the tetragonal Mg$_4$ScZn$_5$(110) surface (space group P4/mmm) (6.9 Å film) was studied in r²SCAN, where its mean distance to the closest neighbouring atom equals 2.808 Å and its minimum interatomic distance equals 2.779 Å.
The (10-10) surface of Ca2MgAg3 (space group P-3m1) (8.7 Å film) was studied in r²SCAN, where its mean distance to the closest neighbouring atom equals 2.917 Å, its film thickness t from the outermost nuclear positions equals 7.672 Å and its minimum interatomic distance equals 2.791 Å.
Within PBEsol, the tetragonal UPS(100) surface (space group P4/nmm) (11.1 Å film) is found to have a mean distance to the closest neighbouring atom of 2.619 Å, a film thickness t from the outermost nuclear positions of 9.545 Å and a minimum interatomic distance of 2.501 Å.
The (110) surface of VMo4Ir5 (space group P4/mmm) (3.9 Å film) was studied in r²SCAN, where its mean distance to the closest neighbouring atom equals 2.506 Å, its film thickness t from the outermost nuclear positions equals 2.336 Å and its minimum interatomic distance equals 2.448 Å.